Computed values

crystal, symmetry, functional, valence spin splitting [meV], conduction spin splitting [meV]
C14H12N2O4S, "P2_1, #4", r2SCAN with spin–orbit coupling, 0.00, 0.00